DFT results

gas-phase dissociation SiMe3(iBu)⁺ → SiMe3⁺ + iBu / ωB97M-V//ωB97X-D3(BJ) (remark: not checked against measurements) / dissociation energy (T = 0 K): 1.19 eV
gas-phase fragmentation of precursor ion AlCl₂(OCH₂CF₃)⁺ to product ion AlCl₂⁺ and neutral OCH₂CF₃ / ωB97M-V//ωB97X-D3(BJ) (remark: not checked against measurements) / dissociation energy (T = 0 K): 2.30 eV
the gas-phase dissociation SbMe2(NCO)⁺ → SbMe(NCO)⁺ + CH3 / ωB97M-V//ωB97X-D3(BJ) (remark: not checked against measurements) / dissociation energy (T = 0 K): 1.73 eV
the gas-phase dissociation HfBr(NMe2)⁺ → HfBr + NMe2⁺ / ωB97M-V//ωB97X-D3(BJ) (remark: not checked against measurements; a ground state's spin is unsure; the ion is taken intact, though it has a lower isomer) / dissociation energy (T = 0 K): 6.26 eV
the gas-phase dissociation Fe(dmbd)(CO)2⁻ → Fe(CO)2⁻ + dmbd, dmbd: 2,3-dimethylbutadiene / ωB97M-V//ωB97X-D3(BJ) (remark: not checked against measurements; a ground state's spin is unsure; spin-contaminated) / dissociation energy (T = 0 K): 2.52 eV
gas-phase reaction SnBr₃I⁻ → SnBr₃ + I⁻ / ωB97M-V//ωB97X-D3(BJ) (remark: not checked against measurements) / dissociation energy (T = 0 K): 1.99 eV
the gas-phase dissociation SbH2(SiH3)⁺ → SbH(SiH3) + H⁺ / ωB97M-V//ωB97X-D3(BJ) (remark: not checked against measurements) / dissociation energy (T = 0 K): 7.67 eV
gas-phase reaction BF(OH)⁻ → B(OH) + F⁻ / ωB97M-V//ωB97X-D3(BJ) (remark: not checked against measurements) / dissociation energy (T = 0 K): 2.47 eV